An O atom (bonded to 2 In and 1 Ga; 2.86 Å from the defect) at an O vacancy holding two H (charge +2; as one H on metal and a hydroxyl; the missing O was bonded to 2 Ga and 1 Zn; nearest metals Ga at 1.9 Å, Ga at 1.9 Å, Zn at 2.6 Å, In at 3.6 Å and Ga at 3.8 Å) in amorphous InGaZnO$_{4}$ with a low mass density of 5.24 g cm⁻³ was studied in LAK on r2SCAN geometries (remark: such values missed their lab check; a learned potential made the glass), where its quadrupole coupling C_Q of ¹⁷O equals 3.97 MHz.